barylite-1O (Be₂BaSi₂O₇), Li atom occupying a Be lattice site, in the growth that favours it most by r2SCAN with HSE06 band edges -> formation energy with Fermi level in mid gap -0.24 eV
YRhSn (P-62m), (10-10) surface, ending in half a plane of YRhSn over Sn by r²SCAN -> surface energy 1.40 J/m2